DFT results

* Sc2IrCu (space group P4/mmm), neutral V_Ir center, calculated in a cell of 32 atoms: DFT-HSE06 D(E) averaged from about 0.4 eV below to about 0.4 eV above E_F 0.483 states/eV per atom
* Si6CGe5 (space group Pm), neutral C_i center, calculated in a cell of 24 atoms: DFT-r2SCAN (remark: doubtful: the average over energy may be far from the value at the Fermi level itself, and can even change the other way) D(E) averaged from about 0.4 eV below to about 0.4 eV above E_F 0.085 states/eV per atom
* Ca2RuZn3 (space group R-3m), neutral H interstitial, 24-atom cell: DFT-HSE06 D(E) averaged from about 0.4 eV below to about 0.4 eV above E_F 0.386 states/eV per atom
* Ta3AlC2 MAX phase: DFT-r2SCAN D(E) averaged from about 0.4 eV below to about 0.4 eV above E_F 0.172 states/eV per atom
* Ta2AlC MAX phase (space group P6_3/mmc), Sb_Ta center, site fraction 1/16: DFT-r2SCAN D(E) averaged from about 0.4 eV below to about 0.4 eV above E_F 0.338 states/eV per atom
* Zr2Ta4C5Si (space group Pm), neutral V_C center (site 1 of 5), calculated in a cell of 24 atoms: DFT-r2SCAN D(E) averaged from about 0.4 eV below to about 0.4 eV above E_F 0.360 states/eV per atom
* VMoIr6 (space group P-6m2): DFT-PBEsol D(E) averaged from about 0.4 eV below to about 0.4 eV above E_F 0.537 states/eV per atom, Voigt–Reuss–Hill shear modulus 215.7 GPa, Hill-averaged Young's modulus 540.6 GPa, elastic stiffness c11 668.1 GPa, elastic stiffness c12 205.9 GPa, elastic stiffness c13 205.3 GPa
* Zr5N5O2 (space group C2/m), neutral Zr vacancy (next to 5 N and 1 O), 36-atom cell: DFT-PBEsol (remark: doubtful: the average over energy may be far from the value at the Fermi level itself, and can even change the other way) D(E) averaged from about 0.4 eV below to about 0.4 eV above E_F 0.098 states/eV per atom
* GaAl3PSb3 (space group R3m): DFT-PBEsol D(E) averaged from about 0.4 eV below to about 0.4 eV above E_F 0.063 states/eV per atom
* AuSb2F12 (space group P-1), neutral Cu_i center, calculated in a cell of 30 atoms: rVV10 D(E) averaged from about 0.4 eV below to about 0.4 eV above E_F 0.174 states/eV per atom, degree of spin polarisation around E_F -57.98 %, total spin moment m_s of the cell 1 Bohr magnetons, largest atomic spin magnetic moment 0.387 Bohr magnetons
* Co3Ni3In2 (space group Fmmm): DFT-r2SCAN D(E) averaged from about 0.4 eV below to about 0.4 eV above E_F 0.782 states/eV per atom, degree of spin polarisation around E_F -58.32 %, largest atomic spin magnetic moment 1.762 Bohr magnetons
* MgIn2Ga9 (space group P4/mmm): DFT-r2SCAN (remark: doubtful: it relaxed to a cell whose proportions differ from the given one's by over 8%) D(E) averaged from about 0.4 eV below to about 0.4 eV above E_F 0.398 states/eV per atom